| formula | symmetry | system | theory | remark | result | observed |
|---|---|---|---|---|---|---|
| orthorhombic LuB2C(010) surface | #55 | 13.5 Å slab | r2SCAN | - | work function 3.59 eV | - |
| CsKMgPb | Ama2 | Ba substituting for K, 1 in 8 | r2SCAN | - | lattice constant a 6.695 Å; lattice constant b 9.146 Å; lattice constant c 11.66 Å; mean distance from the doped site to its 15 nearest neighbours 4.305 Å; change in volume per atom -0.831 % | - |
| orthorhombic ordered Mg0.5Cd0.5Te | #26 | point defect Se_Te (site 1 of 2), with 6.25% selenium | SOGGA11-X | - | theoretical widest gap near the Fermi level 3.986 eV; theoretical gap between filled and empty levels 3.986 eV | - |
| Th3P4-type Pa3As4 | - | point defect Bi_As, substituted fraction x = 1/16 | PBEsol | - | substitution energy 1.97 eV | - |
| orthorhombic PuNiC2(010) surface | #38 | 6.8 Å slab | PBEsol+SOC | - | work function 3.92 eV | - |
| Ta3Se4 | P63/m | - | r2SCAN | - | density of states within about 0.4 eV of the Fermi level 0.367 states/eV per atom | - |
| Hf2ZrAl | P4/mmm | - | r2SCAN | - | lattice constant a 4.340 Å; lattice constant c 4.340 Å | - |
| tetragonal Pd3Cu2(101) surface | #123 | 10.8 Å slab | PBEsol | doubtful | density of states within about 0.2 eV of the Fermi level 1.011 states/eV per atom | - |
| hexagonal ordered Mg2PtIn0.5Al0.5(11-20) surface | #187 | 11.2 Å slab | PBEsol | - | density of states within about 0.2 eV of the Fermi level 0.520 states/eV per atom | - |
| orthorhombic BaNiSi(001) surface | #64 | 3.8 Å slab | HSE06 | - | theoretical band gap 1.03 eV | - |
| hexagonal Fe3As | #194 | - | r2SCAN | - | formation energy -0.02 eV per atom | - |
| orthorhombic ordered Ge2.5Si1.5C(100) surface | #44 | 5.4 Å slab | r2SCAN | doubtful: the cell's symmetry or starting geometry may have kept it from a lower structure | mean distance to the nearest neighbour 2.118 Å; shortest distance between two atoms 1.457 Å | - |
| delafossite AgInO2 | #166 | point defect Nb_Ag, substituted fraction x = 1/7 | r2SCAN | - | lattice constant a 3.298 Å; lattice constant c 19.11 Å; mean distance from the doped site to its 2 nearest neighbours 1.951 Å; change in volume per atom 1.641 % | - |
| NbCuTe2 | P21/m | - | r2SCAN | - | formation energy -0.40 eV per atom | - |
| SiC | Amm2 | (010) surface, 15.7 Å film | PBEsol+D3 | doubtful: it includes the strain energy of another functional's geometry | surface energy 2.66 J/m² | SiC (phase not stated): mean surface energy 2.8 J/m² (ceramic) |
| tetragonal Ta4IrCo | #124 | neutral point defect V_Ta, supercell size: 24 atoms | r2SCAN | - | mean outward shift of the defect site's first shell of neighbours -0.154 Å; largest shift of a host atom 0.351 Å | - |
| PdAuSnSb | - | (11-20) film, about 8 Å thick, with indium in place of the outermost tin | optB88-vdW | - | density of states within about 0.2 eV of the Fermi level 0.506 states/eV per atom | - |
| monoclinic Nb2V2C3 | #12 | - | TASK | - | density of states within about 0.4 eV of the Fermi level 0.465 states/eV per atom | - |
| chalcopyrite ZnGeSb2 | #122 | neutral point defect V_Sb, vs. pure elements, 32 atoms/cell | LDA | - | formation energy 1.81 eV | - |
| tetragonal Na3AuO2 | #136 | - | r2SCAN+D3(BJ)-ATM | - | formation energy -1.22 eV per atom | - |
| tetragonal Ti4Pd4Au3(101) surface | #139 | 9.9 Å slab | EAM (force field) | - | surface energy 1.47 J/m² | - |
| cubic AuAg3In8(111) surface | #221 | 3.8 Å slab | r2SCAN+SOC | doubtful: it includes the strain energy of another functional's geometry | surface energy 0.56 J/m² | - |
| hexagonal V2IrC(11-20) surface | #194 | 5.6 Å slab | r2SCAN | - | density of states within about 0.2 eV of the Fermi level 0.884 states/eV per atom | - |
| ZrPt5Sb | P4/mmm | Hf substituting for Zr, 1 in 4 | HSE06 | - | density of states within about 0.4 eV of the Fermi level 0.350 states/eV per atom | - |
| hexagonal Na2AgAuTe2 | #187 | - | HSE06 | doubtful: it includes the strain energy of another functional's geometry | formation energy -0.63 eV per atom | - |
| CoS2O6F2 | P-3 | neutral S interstitial, 33-atom cell | CAM-B3LYP | - | theoretical widest gap near the Fermi level 7.801 eV; theoretical gap between filled and empty levels 7.801 eV; net spin moment of the cell 9 μB; largest spin moment on one atom 2.713 μB | - |
| cubic CdO(111) surface | #223 | 7.2 Å slab | BLYP | - | ionization energy 5.56 eV | - |
| monoclinic RuPtO4 | #14 | - | LDA | doubtful: it includes the strain energy of another functional's geometry | formation energy -1.18 eV per atom | - |
| orthorhombic Co3PdNi(010) surface | #63 | 11.2 Å slab | PBEsol | - | density of states within about 0.2 eV of the Fermi level 0.854 states/eV per atom; spin polarisation near the Fermi level -62.84 %; largest spin moment on one atom 1.811 μB | - |
| rhombohedral Fe2CoNi(11-20) surface | #160 | 7.4 Å slab | r2SCAN | doubtful: the cells may differ in a second way, such as a distortion that only some of them made, so their differences needn't come from the stated change | density of states within about 0.2 eV of the Fermi level 0.757 states/eV per atom; spin polarisation near the Fermi level -55.69 % | - |
| monoclinic Sn2O3 | #12 | - | r2SCAN+D3(BJ) | - | theoretical smallest direct gap 2.226 eV | - |
| antiperovskite Rb3AuO | #221 | neutral point defect V_O, supercell size: 40 atoms | r2SCAN | - | net spin moment of the cell 0.094 μB; largest spin moment on one atom 0.003 μB | - |